First-principles data

When TaB2 (space group R-3m) is calculated with PBEsol, the density is 12.14 g/cm³ and the states at Fermi level is 0.23 per eV per atom. Experiment gives TaB2 (P6/mmm) a density of 12.58 g/cm³.
We ran r2SCAN on RbIrNbO₆ (space group Cm, no. 8) (temperature: 300) (remark: without scattering by spins) and found that its lattice thermal conductivity in its best direction at 300 K by the Boltzmann equation in r2SCAN is 1.83 W/(m K), its mean lattice thermal conductivity with one isotope of each element at 300 K by the Boltzmann equation in r2SCAN is 1.56 W/(m K), its lattice thermal conductivity along a at 300 K by the Boltzmann equation in r2SCAN is 1.51 W/(m K), its lattice thermal conductivity along b at 300 K by the Boltzmann equation in r2SCAN is 1.83 W/(m K) and its lattice thermal conductivity along c at 300 K by the Boltzmann equation in r2SCAN is 1.49 W/(m K).
We ran r2SCAN on HfO₂ (space group Pnma, no. 62) (gap: HSE06, wavelength: 589, thickness: 500) and found that its computed Kane energy of the transition across the least direct gap is 0.00 eV.
When Rb₃Er₂Cl₉ (space group P3̄m1, no. 164) is calculated with HSE06 (remark: 4f levels left out), the computed band gap is 5.97 eV.
We ran r2SCAN on HfB2O5 (space group I41/amd) and found that its magnetic moment is 0.00 μB per atom.
When MgTiTaCuAl₄ (space group Pmm2, no. 25) is calculated with r2SCAN, the volume is 15.6 Å³ per atom.
When Cs₄GaAlBi₄ (space group P2₁/m, no. 11) (start: r²SCAN) is calculated with G0W0@r2SCAN, the least direct gap by G0W0 from r2SCAN is 1.71 eV and the excess of the least direct gap over the band gap by G0W0 from r2SCAN is 0.08 eV.
We ran PBEsol with the coupling to phonons on ScNi₂B₂C (space group I4/mmm, no. 139) and found that its Sommerfeld coefficient γ is 15.36 mJ/(mol K²).
When LiScF₄ (space group I4₁/a, no. 88) is calculated with r2SCAN, the magnetic moment is 0.00 μB per atom.
When BaIr₂P₂ (space group I4/mmm, no. 139) is calculated with r2SCAN, the density is 9.69 g/cm³, the energy above competing phases is 28 meV/atom, the cohesive energy is 5.59 eV/atom and the states at Fermi level is 0.49 per eV per atom.
When SiB₂S₃ (space group R3̄m, no. 166) is calculated with r2SCAN, the volume is 21.6 Å³ per atom.
When NaMgScTeSe₂ (space group R3m, no. 160) (gap: G0W0) is calculated with the Bethe-Salpeter equation (on r2SCAN's bands), the binding energy of the lowest singlet exciton by the Bethe-Salpeter equation is 0.286 eV, the separation of the first bright exciton from the lowest singlet is 22 meV, the separation of the lowest singlet from the first that isn't dark is 22 meV, the total oscillator strength of the first bright exciton is 1.72 per nm³, the best-polarised oscillator strength of the first bright exciton is 2.6 per nm³ and the height of the lowest singlet exciton above the lowest triplet is 17.9 meV.
When a (202̄1) slab of LuTaP₂ (space group P6₃/mmc, no. 194) is calculated with r2SCAN, the surface energy is 1.47 J/m².
We ran HSE06 on wurtzstannite Ag₂ZnSnS₄ and found that its computed least direct gap is 1.50 eV.
When Hf₁₂Ti₈Be₂Ga₅Sb₉ (space group P6̄2m, no. 189) (element: Sb) is calculated with r2SCAN+rVV10, harmonic, the lowest optical phonon at Γ (negative if imaginary) by r2SCAN is 63 cm⁻¹, the highest phonon at Γ without the LO shift by r2SCAN is 565 cm⁻¹, the lowest phonon among the waves that double the cell (negative if imaginary) by r2SCAN is 40 cm⁻¹, the most imaginary phonon (negative, or 0 if there is none) by r2SCAN is 0 cm⁻¹, the top of the phonon spectrum by r2SCAN is 565 cm⁻¹ and the mean phonon frequency by r2SCAN is 180 cm⁻¹.
We ran r2SCAN+rVV10 on Cs₂Cd₃SnSe₆ (space group C2/c, no. 15) (temperature: 300) and found that its lattice thermal conductivity in its best direction at 300 K by the Boltzmann equation in r2SCAN is 0.35 W/(m K), its mean lattice thermal conductivity with one isotope of each element at 300 K by the Boltzmann equation in r2SCAN is 0.31 W/(m K), its share of the heat-carrying phonons' scattering that is by four-phonon collisions at 300 K by the Boltzmann equation in r2SCAN is 31.3 %, its free path beyond which half of the heat is carried at 300 K by the Boltzmann equation in r2SCAN is 3.0 nm, its lattice thermal conductivity along a at 300 K by the Boltzmann equation in r2SCAN is 0.35 W/(m K) and its lattice thermal conductivity along b at 300 K by the Boltzmann equation in r2SCAN is 0.34 W/(m K).
When cubic spinel Zn₂GeO₄ (wavelength: 266, thickness: 1200, diameter: 40, bias: 3, gap: HSE06, bands: semilocal) is calculated with HSE06, with r2SCAN's spin-orbit correction, the computed band gap in the photodiode is 3.46 eV.
We ran r2SCAN on a (213̄0) slab of ErHgSn (space group P6₃mc, no. 186) and found that its work function is 4.11 eV.
When Ni(NO3)2 (space group Pa-3) (temperature: 300) is calculated with Boltzmann equation in the hybrid HSE06, the mean width of the phonons, as a share of their frequency, at 300 K by the Boltzmann equation in HSE06 is 4.40 % and the share of the lattice thermal conductivity that is tunnelling between modes at 300 K by the Boltzmann equation in HSE06 is 23.00 %.
We ran r2SCAN on Na₂Mg₃Te₄ (space group Pm, no. 6) and found that its magnetic moment is 0.00 μB per atom.
When Ca₃Mg₃Al₄C₄O₄ (space group R3̄m, no. 166) (temperature: 300, grain: 20) is calculated with r2SCAN, the lattice thermal conductivity in its best direction at 300 K by the Boltzmann equation in r2SCAN is 6.81 W/(m K), the mean lattice thermal conductivity with one isotope of each element at 300 K by the Boltzmann equation in r2SCAN is 6.44 W/(m K), the share of the heat-carrying phonons' scattering that is by four-phonon collisions at 300 K by the Boltzmann equation in r2SCAN is 16.6 %, the free path beyond which half of the heat is carried at 300 K by the Boltzmann equation in r2SCAN is 8.1 nm, the lattice thermal conductivity along a at 300 K by the Boltzmann equation in r2SCAN is 6.81 W/(m K) and the lattice thermal conductivity along b at 300 K by the Boltzmann equation in r2SCAN is 6.81 W/(m K).
When MgIn₂GeP₄ (space group I4̄, no. 82) (bands: hse06, direction: fastest, kelvin: 300, field: 100, length: 50) is calculated with ensemble Monte Carlo (on r2SCAN's valleys corrected by HSE06), the maximum drift velocity of electrons is 1.47 10⁷ cm/s, the field at which electrons reach 90% of their maximum velocity is 19 kV/cm, the fall of the electrons' velocity between the field of its maximum and twice that field is 18 %, the drift velocity of electrons at 100 kV/cm is 0.98 10⁷ cm/s, the mean energy of electrons at 100 kV/cm is 0.438 eV and the mean velocity of electrons over their first 50 nm at 100 kV/cm is 2.21 10⁷ cm/s.
When rutile-type FeO₂ (double counting: following, bands: pbesol, kelvin: 600, wavelength: 633) is calculated with PBEsol+DMFT at 600 K with no U on the anions, the gap of the paramagnet in DMFT's optics is 0.5 eV, the reflectance at 633 nm by DMFT is 31 %, the absorption coefficient at 633 nm by DMFT is 26.8 per μm, the photon energy at which an insulator's absorption reaches 5 per μm by DMFT is 0.6 eV and the solar absorptance of a 200 nm film by DMFT is 95 %.
We ran HSE06 on (SF₃)(BF₄) (space group P2₁3, no. 198) and found that its computed band gap is 8.08 eV.
When Ge₃TeSe₂ (space group P3m1, no. 156) is calculated with HSE06, the computed least direct gap is 0.82 eV.
When NaCl-type LaN is calculated with r2SCAN+rVV10, the density is 6.86 g/cm³, the energy above competing phases is 10 meV/atom and the cohesive energy is 6.10 eV/atom. Measurements on LaN (Fm-3m) find a density of 6.73 g/cm³ and a cohesive energy of 289 kcal/mol (six-coordinate structure).
When Cu₃GeTa₂NbO₁₁ (space group C2/c, no. 15) is calculated with r2SCAN+U, the magnetic moment is 0.00 μB per atom.
We ran r2SCAN+rVV10 on BiCoTe (space group P2₁3, no. 198) and found that its formation energy is -0.04 eV per atom.
When TaCu₃Po₄ (space group Fmm2, no. 42) is calculated with r2SCAN, the density is 8.79 g/cm³, the energy above competing phases is 78 meV/atom and the cohesive energy is 3.53 eV/atom.
When Mg₂SeS (space group R3̄m, no. 166) is calculated with r2SCAN+rVV10, the density is 3.51 g/cm³, the energy above competing phases is 13 meV/atom and the cohesive energy is 3.93 eV/atom.
When BaScSb2 (space group P21/c) is calculated with optB86b-vdW, the computed band gap is 0.00 eV.
When CrMnSi₄ (space group P6₂22, no. 180) is calculated with r2SCAN, the largest atomic moment is 1.48 μB, the magnetisation is 0.00 T, the size of the spin polarisation at Fermi level is 0.00 % and the lead of parallel spins over the best other order is -23 meV per magnetic atom.